Computed values

- bare Ru(0001), HfI4 adsorbed on a full inhibitor layer of ethanol (bound by EtOH → C2H5O* + ½ H2; 5.7 per nm²), 1.57 nm² cell: r2SCAN+rVV10 (remark: it binds more strongly between the inhibitors) shortest distance from the molecule's I to an inhibitor's H 3.17 Å, height of the precursor's Hf above the undisturbed layer's top heavy atom 3.0 Å, net Bader charge of the adsorbed molecule -0.02 e